DFT results

## rhombohedral Ti<sub>4</sub>Pt<sub>3</sub>NiGe<sub>4</sub> (R3m, rhombohedral)
r²SCAN results
electron effective mass: 2.24 m_e